hybrid DFT (HSE06) run on Al4Si3N8 (R3m) finished: calculated E_g (direct) = 2.68 eV, ρ = 3.26 g/cm³, formation energy ΔE_cp relative to the most competing phases = 276 meV per atom
hybrid DFT (HSE06) run on RuZnSn (Fdd2) finished: calculated E_g (direct) = 1.06 eV
r2SCAN+rVV10 run on IrTe3 (Pnnm) finished: calculated E_g (direct) = 0.64 eV
hybrid DFT (HSE06) run on dimagnesium iron hexahydride (Mg2FeH6) (Fm-3m) finished: calculated E_g (direct) = 4.26 eV
hybrid DFT (HSE06) run on BeB2CN4 (Pmn21) finished: calculated E_g (direct) = 7.19 eV, ρ = 3.45 g/cm³, formation energy ΔE_cp relative to the most competing phases = 74 meV per atom
hybrid DFT (HSE06) run on Ba3TeO6 (I41/a) finished: calculated E_g (direct) = 5.21 eV
hybrid DFT (HSE06) run on W2ZrN4 (Cc) finished: calculated E_g (direct) = 1.57 eV
DFT (r2SCAN) run on diboron trioxide (B2O3) (Aea2) finished: calculated E_g (direct) = 9.19 eV
hybrid DFT (HSE06) run on NbSnGaO6 (Pna21) finished: calculated E_g (direct) = 4.88 eV, ρ = 6.32 g/cm³, formation energy ΔE_cp relative to the most competing phases = 40 meV per atom
hybrid DFT (HSE06) run on CaAs2O6 (P-31m) finished: calculated E_g (direct) = 6.01 eV
r2SCAN+U run on WTaO2F4 (I4/m) finished: calculated E_g (direct) = 1.82 eV
hybrid DFT (HSE06) run on Ag2Te17 (C2) finished: calculated E_g (direct) = 0.90 eV
r2SCANh run on monoclinic indium orthoniobate finished: calculated E_g (direct) = 4.79 eV, calculated band gap with SOC = 4.67 eV, ρ = 6.28 g/cm³, formation energy ΔE_cp relative to the most competing phases = -59 meV per atom
r2SCAN+rVV10 run on SnSc2Se4 (R-3m) finished: calculated E_g (direct) = 1.37 eV
hybrid DFT (HSE06) run on In2ZnCu2S5 (Cm) finished: calculated E_g (direct) = 1.19 eV, ρ = 4.55 g/cm³, formation energy ΔE_cp relative to the most competing phases = 12 meV per atom
r2SCANh run on Nb3Ti4Bi2Na5O7F28 (P1) finished: calculated E_g (direct) = 5.13 eV, ρ = 3.82 g/cm³
hybrid DFT (HSE06) run on VAlS4 (I222) finished: calculated E_g (direct) = 1.80 eV
hybrid DFT (HSE06) run on Al3CdLiSb4 (P-42m) finished: calculated E_g (direct) = 1.34 eV
hybrid DFT (HSE06) run on CsBa2I5 (Cmcm) finished: calculated E_g (direct) = 4.94 eV, calculated band gap with SOC = 4.57 eV, ρ = 3.85 g/cm³, formation energy ΔE_cp relative to the most competing phases = 36 meV per atom [observed: CsBa2I5 (P21/c): density = 4.8 g/cm³]
hybrid DFT (HSE06) run on InMg2SbN4 (I-42m) finished: calculated E_g (direct) = 2.14 eV, calculated band gap with SOC = 2.13 eV
r2SCANh run on rhombohedral bismuth iron oxide (R3c) finished: calculated E_g (direct) = 3.27 eV, calculated band gap with SOC = 3.11 eV, ρ = 8.37 g/cm³, formation energy ΔE_cp relative to the most competing phases = 10 meV per atom [observed: density = 8.38 g/cm³ (bulk)]
hybrid DFT (HSE06) run on SnMg2GeSb4 (I-4) finished: calculated E_g (direct) = 0.96 eV, ρ = 4.58 g/cm³, formation energy ΔE_cp relative to the most competing phases = 40 meV per atom
hybrid DFT (HSE06) run on hafnium zirconate (HfZrO4) (Cmmm) finished: calculated E_g (direct) = 5.30 eV, calculated band gap with SOC = 5.30 eV
hybrid DFT (HSE06) run on PbThTe3 (Fddd) finished: calculated E_g (direct) = 2.39 eV, ρ = 6.67 g/cm³, formation energy ΔE_cp relative to the most competing phases = 13 meV per atom